Computed values

At the r2SCAN level, one additional H atom incorporated in an amorphous Ru₇₀Ta₃₀ matrix (in one cell, at the highest saddle of the easiest endless path, with nearby atoms Ru 1.74, Ta 2.07, Ta 2.15, Ta 2.49 Å away) (remark: a learned potential made the glass) shows an ω_im of H in the fixed host, lowest of three modes of 496 cm-1, a H local vibrational mode (LVM) frequency (middle of three, fixed host) of 855 cm-1 and a vibrational frequency ν_max of H (highest of 3 modes, fixed host) of 1356 cm-1.